DFT results

HSEsol predicts that a (110)-oriented YScN$_2$ surface in I4$_1$/amd (6.6-Å-thick slab) has an electron affinity of 1.61 eV. N12-SX predicts that a (110)-oriented CsAlSe$_2$ surface in Ama2 (8.3-Å-thick slab) has an electron affinity of 2.15 eV.